PET-OMat-S (machine-learned potential) predicts that gallium-site zinc (site 1 of 3) in Ga4InCu3Y2 (C222) (1 of 12 replaced) has an energy of substitution of 0.41 eV.
HSE12 predicts that a (110)-oriented surface of Ir2FeTi3 (P4/mmm) (10.3 Å thick layer) (remark: doubtful: it includes the strain energy of another functional's geometry) has an E_surf of 2.77 J/m2.
optB88-vdW predicts that a (101)-oriented surface of Nb2HfN (P4/nmm) (9.3 Å thick layer) has a vacuum work function of 4.12 eV.
MVS predicts that a (100)-oriented surface of RuAsSe (P2_1/c) (11.2 Å thick layer) has a VBM depth below vacuum of 5.28 eV.
HISS predicts that AlSb (Cm) has a theoretical band gap of 0.00 eV. When AlSb (phase not stated) is measured, the band gap is 1.6 eV (indirect, approximate absorption edge, optical absorption).
MS-PBEl predicts that hexagonal lanthanum oxide (P-3m1) (remark: doubtful) has a hole effective mass (harmonic mean over directions) of 1.849 mₑ.
r2SCAN gives the (010) surface of Pu (Fddd) (4.1 Å film) a mean nearest-neighbour (NN) spacing of 2.322 Å, a distance between the top and bottom atomic planes of the slab of 2.555 Å and a shortest interatomic distance of 2.322 Å.
HSE06 gives a neutral W vacancy in WMo3N2 (P-4m2) (24-atom cell, from the pure elements) (remark: doubtful: it includes the strain energy of another functional's geometry) a formation energy of 1.05 eV.
PET-MAD-S 1.6 (machine-learned potential) gives SnPtRhSc (I-4m2) an atomic volume of 16.9 A^3/atom.
PBEsol predicts that a (110)-oriented surface of InPdPtZr (F-43m) (6.9 Å thick layer) has a DOS near EF (about ±0.2 eV) of 0.568 states/eV per atom.
TM gives a (100)-oriented slab of SnAg4Pd (approximately 9 Å thick, indexed in the ordered unit cell, with Ni on the outermost Ag sites) a vacuum work function of 4.76 eV.
r2SCAN predicts that a (0001)-oriented surface of hexagonal InNi3 (6.2 Å thick layer) has a magnetization M of 0.38 μB/atom.
r2SCAN gives PdNb (P4/mmm) an atomic volume of 16.1 A^3/atom.
HSE06 predicts that a neutral arsenic-on-tin antisite in SnSi2As4 (P-42m) (28-atom simulation cell, with respect to the elemental phases) (remark: doubtful: it includes the strain energy of another functional's geometry) has a formation energy of 0.80 eV.
PBEsol predicts that phosphorus-site silicon in ZrP2O7 (zirconium pyrophosphate) (Pnnm) (1 of 8 replaced) has an energy of substitution of 1.02 eV.
r2SCAN gives a (010)-oriented surface of Ge2STe (P2_1/m) (10.0 Å thick layer) an E_surf of 0.24 J/m2.
r2SCAN gives Zn4Ag8YSr19 (Cm) an a of 15.84 Å, a unit cell dimension b of 11.96 Å and a lattice parameter c of 11.97 Å.
r²SCAN+rVV10 gives a (10-10)-oriented surface of PdNbSi (P-62m) (14.8 Å thick layer) a vacuum work function of 4.47 eV.
r2SCAN gives a (010)-oriented surface of SnNiAuIn (C2/m) (10.3 Å thick layer) a mean nearest-neighbour (NN) spacing of 2.590 Å, a distance between the top and bottom atomic planes of the slab of 8.410 Å and a shortest interatomic distance of 2.536 Å.
r2SCAN gives a (0001)-oriented surface of Ni9Ti2Zr (R-3m) (18.7 Å thick layer) a mean nearest-neighbour (NN) spacing of 2.496 Å, a distance between the top and bottom atomic planes of the slab of 16.69 Å and a shortest interatomic distance of 2.435 Å.
PBEsol predicts that BiAg2Ca4SbS8 (C2/m) has a formation energy of -1.15 eV per atom.
HSE06 gives a (001)-oriented surface of BiIn3Se (P2_1/m) (9.6 Å thick layer) (remark: doubtful: it includes the strain energy of another functional's geometry) an E_surf of 0.38 J/m2.
MACE-MPA-0 (machine-learned potential) gives a neutral Cd vacancy in CdHgTe2 (P21/c) (32-atom cell, from the pure elements) (remark: doubtful: it includes the strain energy of another functional's geometry) a formation energy of 1.94 eV.
PET-MAD-S 1.6 (machine-learned potential) predicts that Al2Ta3C (P4_132) has a formation energy of -0.55 eV per atom.